First-principles data

D023 ZrAl3 (I4/mmm) by r2SCAN meta-GGA → net magnetic moment μ 0.00 μB per atom
CrSeBr (Pmmn) by r²SCAN+rVV10 (remark: the magnetic order is undecided) → net magnetic moment μ 1.00 μB per atom
NiNb2O6 (Pbcn) by r²SCAN+U (remark: the magnetic order is undecided) → net magnetic moment μ 0.22 μB per atom
Tl2Hg3Se4 (C2/c) by r²SCAN+rVV10 → net magnetic moment μ 0.00 μB per atom
Ba3FeNb2O9 (P-3m1) by r²SCAN+U → net magnetic moment μ 0.00 μB per atom
Ga2SiS (I-42d) by r²SCAN+rVV10 → net magnetic moment μ 0.00 μB per atom
defect chalcopyrite ZnGa2Se4 by r2SCAN meta-GGA → net magnetic moment μ 0.00 μB per atom
ordered Hf0.5Zr0.5O2 (P21/c) by PBE0 → net magnetic moment μ 0.00 μB per atom
Nb7Rh (R-3m) by r2SCAN meta-GGA → net magnetic moment μ 0.00 μB per atom
Nd3TaO7 (Cmcm) by r²SCAN+rVV10 (remark: 4f moments left out) → net magnetic moment μ 0.00 μB per atom
Fe10O11 (P-1) by r²SCAN+U → net magnetic moment μ 0.00 μB per atom
ordered SiTe0.5S0.5 (P21/m) by r2SCAN meta-GGA → net magnetic moment μ 0.00 μB per atom
InZr3N2 (P63/mmc) by DFT (PBEsol) → net magnetic moment μ 0.00 μB per atom
BiMoO4 (Cmcm) by r2SCAN meta-GGA → net magnetic moment μ 0.00 μB per atom
YFeSi (P4/nmm) by revTPSS → net magnetic moment μ 0.00 μB per atom
Y5ZnS4 (I4/m) by r2SCAN meta-GGA → net magnetic moment μ 0.00 μB per atom
Hf3InN (Pm-3m) by r2SCAN meta-GGA → net magnetic moment μ 0.00 μB per atom
Be2SnGeP4 (I-4) by r²SCANh → net magnetic moment μ 0.00 μB per atom
LiAg3O2 (Ibam) by r2SCAN meta-GGA → net magnetic moment μ 0.00 μB per atom
AgSbTe (Pnma) by HSE06 hybrid DFT → net magnetic moment μ 0.00 μB per atom
Cu2MgSiTe4 (I-42m) by HSE06 hybrid DFT → net magnetic moment μ 0.00 μB per atom
KBaLaWO6 (F-43m) by r2SCAN meta-GGA → net magnetic moment μ 0.00 μB per atom
double perovskite La2MgZrO6 by r²SCAN+U → net magnetic moment μ 0.00 μB per atom
Zr4Os2In5 (Pbam) by r2SCAN meta-GGA → net magnetic moment μ 0.00 μB per atom
Mg2SnS4 (Pnma) by r²SCAN+rVV10 → net magnetic moment μ 0.00 μB per atom
Ba3Si2As4 (C2/c) by r²SCAN+rVV10 → net magnetic moment μ 0.00 μB per atom
Ac3Bi2Te (Immm) by DFT (PBEsol) → net magnetic moment μ 0.00 μB per atom
CN (Pnnm) by HSE06 hybrid DFT → net magnetic moment μ 0.00 μB per atom
Dy6Mn23 (Fm-3m) by r2SCAN meta-GGA (remark: 4f moments left out) → net magnetic moment μ 1.20 μB per atom; vs measured: saturation moment per atom 1.78 μB
Ba3CrO5 (I4/mcm) by r²SCAN+U → net magnetic moment μ 0.00 μB per atom
Li3MgZn (R3m) by r2SCAN meta-GGA → net magnetic moment μ 0.00 μB per atom
Ag3AsS3 (R3c) by HSE06 hybrid DFT → net magnetic moment μ 0.00 μB per atom